First-principles data

We ran B3LYP-D4/C-PCM on the second intermediate in the aqueous cleavage of the Si-P bond of SiH2(OH)-PH2 (a cluster model of phosphorus-doped silicon) by F⁻ with NH4⁺ (3 further explicit waters, etchant at 1 mol/L, its parts already together, associative path; at this point: with the bond broken and a new group on the center) and found that its internuclear distance of the scissile Si–P bond to the leaving group is 4.150 Å, its interatomic distance between Si and F in the new bond is 1.630 Å and its ∠(new bond, bond to LG) is 103 deg.
When the fourth transition state in the aqueous cleavage of the Si-P bond of SiH2(OH)-PH2 (a cluster model of phosphorus-doped silicon) by HF with H3O⁺ (3 further explicit waters, etchant at 1 mol/L, its parts already together, associative path; at this point: Si-P breaks, Si-O breaks and H transfer) is calculated with B3LYP-D4/C-PCM, the internuclear distance of the scissile Si–P bond to the leaving group is 2.568 Å and the imaginary-mode frequency ν_i (magnitude) is 91 cm⁻¹.